1. Mg$_{3}$Zn$_{4}$O$_{7}$ (R3m, no. 160), +2% biaxial strain in the (0001) plane: r2SCAN meta-GGA strain-induced change in total energy 7.624 meV/atom, mean in-plane stress σ$_{∥}$ (positive = tensile) 5.083 GPa
2. spinel MgV2O4 (Fd-3m), +1% biaxial strain in the (001) plane: r2SCAN meta-GGA (remark: not the ground state) theoretical density 4.280 g/cc, average nearest-neighbor distance 1.973 Å, minimum first-shell distance around Mg 1.958 Å, distance from Mg to its farthest first-shell neighbor 1.958 Å, strain perpendicular to the (001) plane -2.061 % [lab value: unstrained MgV2O4 (spinel, Fd-3m): density = 4.246 g/cm³ (X-ray density)]
3. 211 MAX phase Hf$_{2}$AlC: DFT (PBEsol) bulk modulus B$_{0}$ 144 GPa
4. YCuPb$_{5}$ (P4/mmm, no. 123): r2SCAN meta-GGA (remark: doubtful) minimum optical phonon frequency ω$_{min}$ at the Γ point (imaginary modes negative) 33.07 cm-1
5. germanium monoxide (GeO) (Pmn2$_{1}$, no. 31): AFQMC crystal binding energy relative to isolated atoms 4.553 eV atom⁻¹
6. Ba2Zn2AsSbF2 (P4mm): PET-MAD-S 1.6 (machine-learned potential) E$_{f}$ -2.1 eV atom⁻¹
7. alpha-germanium telluride: DFT (PBEsol) minimum optical phonon frequency ω$_{min}$ at the Γ point (imaginary modes negative) 75.66 cm-1
8. Ga$_{4}$Al$_{2}$N$_{5}$Sb (P3m1, no. 156): PET-OMat-S (machine-learned potential) atomic volume 14 Å^3/atom
9. HfTiSe4 (Pmn21): DFT (PBEsol) atomic volume 24 Å^3/atom
10. PdNiAuIn (Pmmm), -1% biaxial strain in the (001) plane: SevenNet-0 (machine-learned potential) (remark: doubtful: it relaxed to a cell whose proportions differ from the given one's by over 8%) atomic volume 16 Å^3/atom
11. Cu2SiS3 (Cmc21), +0.75% biaxial strain in the (010) plane: DFT (PBEsol) minimum optical phonon frequency ω$_{min}$ at the Γ point (imaginary modes negative) 68.77 cm-1, orientationally averaged electronic relative permittivity ε$_{r}$,∞ 9.194, n$_{avg}$ (long-wavelength limit, mean over directions) 3.032
12. CdHgSSe (Pmm2, no. 25): r2SCAN meta-GGA atomic volume 27 Å^3/atom
13. lanthanum lutetium oxide (LaLuO$_{3}$) (Pnma, no. 62), -1% uniaxial strain along [100]: r2SCAN meta-GGA atomic volume 15 Å^3/atom
14. Sn2SiGe5 (Cm): r2SCAN meta-GGA minimum first-shell distance around Sn 2.612 Å, distance from Sn to its farthest first-shell neighbor 2.661 Å
15. ZnAu$_{2}$Sn (Pm, no. 6): r2SCAN meta-GGA atomic volume 20 Å^3/atom
16. RbO (Immm, no. 71): DSH theoretical band gap 5.9 eV